Calculated properties

Compound, Space group, System, Theory, Remark, Calculated electronic band gap [eV], measured
Hf4MoWPb2, "P4/mmm, no. 123", (100)-plane biaxial strain: +3%, PBEsol, -, 0.00, -
NaCuCdS2, P3m1, -, HSE06, -, 1.23, -
PtSeO4, "Cmcm, no. 63", external pressure of 2.5 GPa, HSE06, -, 1.72, -
CuCo5, Cmmm, +0.75% biaxial strain in the (100) plane, HSE03, -, 0.00, -
LaY2RhPd2Al3, Amm2, -, r2SCAN, -, 0.00, -
Sr3V2O8, "R-3m, no. 166", "+3% biaxial strain in (0001), no Poisson relaxation", r2SCAN-L, -, 3.77, "unstrained Sr3V2O8 (rhombohedral, R-3m): optical gap = 3.85 eV (fundamental absorption boundary, optical absorption)"
Ge2SSe3, "Cm, no. 8", -, HSE06+D3(BJ), -, 2.12, -
H4SnNI3, R3, -, HSE06, -, 2.26, -
Y2SiWO8, I-4, -, PBEsol, -, 2.92, -
Cu2SrSnSe4, I-42m, -, r2SCAN, -, 0.30, -
C4H6O2Se2, "P-1, no. 2", -, r2SCAN0, -, 3.73, -
Ti4FeRh, "P4/mmm, no. 123", uniaxial strain ∥ [110]: -1.5%, WC, -, 0.00, -
Ti2WAl2, "C2/m, no. 12", (001)-plane biaxial strain: +1.2%, HSE06, -, 0.00, -
In3Ga2N5, "C2/m, no. 12", fixed In3Al2N5 cell, PBEsol, -, 0.64, -
Ti2Mo5, "R-3m, no. 166", -, r2SCAN, -, 0.00, -
Li3CuF6, "R3, no. 146", fixed Li3AgF6 cell, HSE06, "doubtful: the cells may be in different spin or electronic states, so their differences needn't come from the stated change", 3.91, -